{"compound": "organosilicate glass (SiCOH) with one methyl group to each Si (modelled as Si22C22O33H66)", "system": "reaction Si-O + H2S → Si-SH + H-O of one molecule with one Si-O bond, at one 1.64 Å bond picked for a low transition state, with the attacked Si bonded to 3 O and 1 C, and the leaving O to 2 Si at an angle of 127° to the bond", "method": "PBE0-D3(BJ) on r²SCAN+rVV10 geometries", "remark": "barely checked against measurements; the glass is a bond-switching model; probably about 0.2 eV too low, to judge by coupled cluster on molecules", "transition-state energy (relative to the free gas and the empty glass) [eV]": 1.27, "activation barrier (from the molecule's lowest state beside the bond) [eV]": 1.74}